DFT results

1. Nb2W5(0001) surface (space group No. 166), film thickness 6.4 Å: SevenNet-0 (machine-learned potential) surface energy γ 4.7 J/m^2
2. Ni5Al(010) surface (space group No. 59), film thickness 11.1 Å: PBEsol surface energy γ 2.8 J/m^2
3. ordered Mg0.5Zn0.5Se(010) surface (space group No. 26), film thickness 7.1 Å: PBEsol+D3 (remark: doubtful: it includes the strain energy of another functional's geometry) surface energy γ 0.6 J/m^2
4. PtPd(11-20) surface (space group No. 187), film thickness 4.1 Å: r2SCAN+SOC (remark: doubtful: it includes the strain energy of another functional's geometry) surface energy γ 2.0 J/m^2
5. TeSe (space group P212121), (100) surface, 9.5 Å film: r²SCAN (remark: doubtful: it includes the strain energy of another functional's geometry) surface energy γ 0.1 J/m^2
6. Fe(001) surface (space group No. 225), film thickness 3.4 Å: MEAM (force field) surface energy γ 2.3 J/m^2 [measured: Fe (α (bcc), Im-3m): mean surface energy 2.2 J/m²]
7. CoCu2Al (space group R3m), (11-20) surface, 5.2 Å film: HSE06 (remark: doubtful: it includes the strain energy of another functional's geometry) surface energy γ 1.4 J/m^2
8. MgSc2Pd4Sn(11-20) surface (space group No. 166), film thickness 11.4 Å: WC (remark: doubtful: it includes the strain energy of another functional's geometry) surface energy γ 1.4 J/m^2